Calculated properties

[r2SCAN+rVV10 with HSE06 band edges] wurtzite CdS (P63mc), Rh on Cd's site (remark: less sure for a partly filled d or f shell; a charge may not be stable): ε(+2/+1) − Ev = 0.22 eV, Ec − ε(+2/+1) = 2.01 eV
[G0W0 from r2SCAN + r2SCAN relaxation energies] silicon carbodiimide nitride (Aea2, no. 41), Ru_{C} center (remark: less sure for a partly filled d or f shell; the carriers may be the host's own; a charge may not be stable; the host's gap may be too narrow; not converged with the cell's size; not checked against measurements): ε(+2/+1) − Ev = 0.60 eV, ε(-1/-2) − Ev = 4.95 eV
[HSE06 + a hydrogenic model with r2SCAN's band mass] Ga7AlAs8 (F-43m), Sn on Ga's site, an ordered alloy, on the 4a site with 4 As neighbours at a mean 2.46 Å (remark: spin-orbit coupling matters here, and is left out; this method missed its lab check): ε(+1/0) − Ev = 1.48 eV, Ec − ε(+1/0) = 0.00 eV
[HSE06] rutile tin(IV) oxide (P42/mnm, no. 136), Ni_{Sn} center, ground-state structure at each charge state q (remark: the spin is unsure; not checked against measurements): ε(0/-1) − Ev = 1.33 eV, linear pressure coefficient of ε(0/-1) − E_VBM = 38 meV/GPa, pressure derivative of the (0/-1) level depth below the conduction-band minimum = 17 meV/GPa
[HISS] ordered Hf0.5Zr0.5O2 (Pc, no. 7), S_{O} center, O site, CN = 2 Hf + 1 Zr, ⟨d⟩ = 2.11 Å, M = 0 μB (q = +4) and 1 μB (q = +3), metastable geometry for q = +4 (remark: it has rearranged away from the named sites; one charge is never the lowest (negative U); this method missed its lab check): ε(+4/+3) − Ev = 2.50 eV, Ec − ε(+4/+3) = 4.00 eV
[r2SCAN+rVV10 with HSE06 band edges] ordered GeSe0.75S0.25 (P-1, no. 2), Mo_{Ge} center, ordered alloy, Wyckoff position 2i with 1 S and 2 Se neighbors at an average distance of 2.53 Å (remark: less sure for a partly filled d or f shell; a charge may not be stable): ε(-1/-2) − Ev = 1.18 eV, Ec − ε(-1/-2) = 0.27 eV
[HSE06] 1T-HfS2 (P-3m1), B on S's site: ε(+3/+1) − Ev = 1.12 eV, Ec − ε(+3/+1) = 0.75 eV
[HSE06] ordered In0.5Al0.5P (P-4m2, no. 115), Si_{i} center (remark: a lower state may be missing; a charge may not be stable; this method missed its lab check): ε(+3/+2) − Ev = 0.27 eV, Ec − ε(+3/+2) = 2.00 eV, ε(0/-1) − Ev = 2.08 eV, Ec − ε(0/-1) = 0.19 eV, ε(-1/-2) − Ev = 2.11 eV, Ec − ε(-1/-2) = 0.16 eV
[dielectric-dependent range-separated hybrid r2SCAN] adsorbed Co atom (Co_ad) on free-standing monolayer 1T-SnS2 (remark: at one charge the adatom has sunk in, nearly as a split interstitial; the defect holds the carrier little better than the perfect sheet does; such values missed their lab check): ε(+2/+1) − Ev = 0.53 eV, Ec − ε(+2/+1) = 3.06 eV, (+2/+1) transition level referenced to vacuum = -7.50 eV
[HSE06] diamond cubic elemental silicon, Zn_{Si}–N_{Si} complex, net magnetization 1 μB (q = 0), 0 μB (q = -1): ε(0/-1) − Ev = 0.26 eV, Ec − ε(0/-1) = 0.88 eV
[HSE06] luzonite Ga3AlAs4 (P-43m), Li on Ga's site, an ordered alloy (remark: may be too deep): ε(0/-1) − Ev = 0.15 eV, Ec − ε(0/-1) = 1.53 eV
[DD-r2SCAN] 4H-carborundum, v_{C}–P_{C} complex, C h site and C k site, spin polarization 1 μB at q=+2, 0 μB at q=+1, metastable atomic arrangement at q=+2: ε(+2/+1) − Ev = 1.18 eV, Ec − ε(+2/+1) = 2.32 eV